DFT results

Crystal  System  Theory  Remark  Built-in voltage (top electron barrier minus bottom, at zero displacement field) [V]
a shorted capacitor of polar (Pca21) Hf0.5Zr0.5O2 (001) between Mo(110) electrodes  8 cation planes thick, ordered alloy, bcc Mo strained to fit the film, abrupt single-domain model, polarization counted from cubic fluorite, with Ta in place of all the outermost cations and 1/2 O added for each outermost cation at its top interface  r2SCAN+rVV10  not checked against measurements; such voltages were far off in lab checks, mostly with the wrong sign  0.23
short-circuited TiN(111)/Al0.67Sc0.33N(0001)/TiN(111) capacitor with a wurtzite film and Ti-terminated electrodes  8 cation planes thick, ordered alloy with zigzag chains of the rarer cation, rock-salt TiN strained to fit the film, abrupt single-domain model, with W in place of the metal of the electrode's first plane at its top interface  LDA on r2SCAN+rVV10 geometries  not checked against measurements; the electrode is strained by up to 5.6%; an electrode reconstructed; such voltages were far off in lab checks, mostly with the wrong sign  -0.10